Calculations on Si(001) with 1 Si removed and 1 F, 1 Ge and 1 H atoms added (configuration 661914) with PBEsol yield an E_rel (start = 0) of -3.84 eV.